Simulation summary

1. bare w-ZnO(10-10), ordered monolayer of the amine C18H39N (R-NH2 → RNH2*, R = octadecyl), 4.47 molecules per nm², 3 per cell: rev-vdW-DF2 (remark: this kind of calculation missed its lab check; such changes were mostly too negative) Φ_coated − Φ_uncoated (step in E_vac at zero band bending) -2.58 eV
2. amorphous SiO2 surface at a coverage of 4.1 OH per nm², C atom (in a molecule with no bond to the surface; bonded to 3 H and N) of intact adsorbed HNEtMe, coverage 0.69 per nm²: r²SCAN ΔSCF on r²SCAN+rVV10 geometries (remark: not checked against measurements; one small patch, and a learned potential made the glass; the surface is metastable, as it has a lower form; at best metastable, as a reacted form is lower) core-level C 1s binding-energy shift (relative to C bonded to 3 H and N in gaseous HNEtMe) 0.11 eV, initial-state part of the C 1s shift (relative to C bonded to 3 H and N in gaseous HNEtMe) 0.89 eV, final-state (screening) part of the C 1s shift (relative to C bonded to 3 H and N in gaseous HNEtMe) -0.78 eV